First-principles data

InAs0.375P0.625/In0.8125Al0.1875P on InP(110) by HSE06 + SOC → band offset CBM(In0.8125Al0.1875P) − CBM(InAs0.375P0.625) 0.310 eV, band offset VBM(InAs0.375P0.625) − VBM(In0.8125Al0.1875P) 0.328 eV, computed bandgap of InAs0.375P0.625 0.977 eV, computed bandgap of In0.8125Al0.1875P 1.61 eV
GaAs/AlxGa1−xAs (x = 0.125) interface on GaAs(001) by HSE06 + SOC → band offset CBM(Al0.125Ga0.875As) − CBM(GaAs) 0.0614 eV, band offset VBM(GaAs) − VBM(Al0.125Ga0.875As) 0.0734 eV, computed bandgap of GaAs 1.30 eV, computed bandgap of Al0.125Ga0.875As 1.44 eV
Cd0.625Mg0.375S0.4375Te0.5625/HgxZn1−xSe (x = 0.6875) interface on GaSb(001) by HSE06 + SOC → band offset CBM(Hg0.6875Zn0.3125Se) − CBM(Cd0.625Mg0.375S0.4375Te0.5625) -1.31 eV, band offset VBM(Cd0.625Mg0.375S0.4375Te0.5625) − VBM(Hg0.6875Zn0.3125Se) -0.153 eV, computed bandgap of Cd0.625Mg0.375S0.4375Te0.5625 1.77 eV, computed bandgap of Hg0.6875Zn0.3125Se 0.301 eV
AlxGa1−xN (x = 0.875)/AlxGa1−xN (x = 0.4375) interface on AlN(10−10) by HSE06 + SOC → band offset CBM(Al0.4375Ga0.5625N) − CBM(Al0.875Ga0.125N) -0.558 eV, computed bandgap of Al0.875Ga0.125N 5.30 eV, computed bandgap of Al0.4375Ga0.5625N 4.33 eV